Calculated properties

| compound | space group | functional | remark | magnetization M [Bohr magnetons per atom] |
|---|---|---|---|---|
| CMn3Pd | Pm-3m, cubic | HISS | not the ground state | 2.54 |
| Fr2I5MoO | I4mm, tetragonal | MN15-L | not the ground state | 0.11 |